Within HSE06 on r²SCAN geometries, Si-site Al impurity at the basal 90° Shockley partial dislocation with C core in SiC (carborundum) [P6₃mc] (4H polytype, Burgers vector 1/3⟨1-100⟩, line along ⟨11-20⟩, glide plane (0001), core structure: glide set, with the double-period reconstruction, one defect per 12.3 Å of line) (remark: the same calculation in r2SCAN missed its lab check in Si) is found to have a binding energy to the dislocation in charge state -1 (positive = attractive) of 0.49 eV.
Substitutional Pd on the Cu site at the 1/2⟨110⟩ 60° dislocation in Cu (copper) [Fm3̄m] (b = 1/2⟨110⟩, line direction ⟨110⟩, slip plane (111), defect spacing of 7.6 Å along the line) was studied in DFT-PBEsol (remark: the same calculation in r2SCAN missed its lab check), where its defect–dislocation binding energy, positive for attraction equals 0.16 eV.
Interstitial Ti at the Frank partial of interstitial type in Si [Fd-3m] (Burgers vector 1/3⟨111⟩, line along ⟨110⟩, fault plane (111), core structure: 5/7 ring, with every atom fourfold, one defect per 15.4 Å of line) was studied in DFT-r2SCAN (remark: this method missed its lab check), where its binding energy to the dislocation (positive = attractive) at a Fermi level 0.16 eV above the VBM equals 0.61 eV and its binding energy to the dislocation (positive = attractive) at a Fermi level 0.42 eV above the VBM equals 0.70 eV.
Within RPBE on PBEsol geometries, Zr on Mo's site at the 1/2⟨111⟩ 71° mixed dislocation in Mo [Im-3m] (Burgers vector 1/2⟨111⟩, line along ⟨111⟩, glide plane (110), one defect per 8.1 Å of line) (remark: the same calculation in r2SCAN missed its lab check in other metals) is found to have a defect–dislocation binding energy, positive for attraction of 0.75 eV.